{"formula": "paratellurite (TeO2)", "case": "(001) biaxial strain, ε = +3%", "xc": "PET-OMat-S (machine-learned potential)", "energy relative to the unstrained cell [meV/atom]": 5.112, "mean in-plane stress, positive in tension [GPa]": 1.555}
{"formula": "IrCu7", "sg": "No. 123", "case": "[100]–[001] shear strain: +1.8%", "xc": "PET-OMat-S (machine-learned potential)", "energy relative to the unstrained cell [meV/atom]": 1.102, "shear stress [GPa]": 1.610}
{"formula": "MgY2", "sg": "No. 139", "case": "(100)-plane biaxial strain: +2.25%, cell clamped out of plane", "xc": "MEAM (force field)", "energy relative to the unstrained cell [meV/atom]": 8.212, "mean in-plane stress, positive in tension [GPa]": 1.927}
{"formula": "N-Nb2O5", "sg": "No. 12", "case": "(001) biaxial strain, ε = -3.6%", "xc": "PET-MAD-S 1.6 (machine-learned potential)", "energy relative to the unstrained cell [meV/atom]": 40.33, "mean in-plane stress, positive in tension [GPa]": -12.93}